First-principles data

gaseous SiCl2(NMe3), name: dichloro(trimethylamine)silicon
functional: ωB97X-D3(BJ)
ZPE: 3.489 eV

gaseous SCl3⁺, singlet, cation of: sulfur trichloride
functional: ωB97X-D3(BJ)
ZPE: 0.152 eV

gaseous LaHCl2⁻, doublet, anion of: dichlorohydridolanthanum
functional: ωB97X-D3(BJ)
ZPE: 0.147 eV

gaseous TaS2⁺, singlet, cation of: tantalum disulfide
functional: ωB97X-D3(BJ)
ZPE: 0.087 eV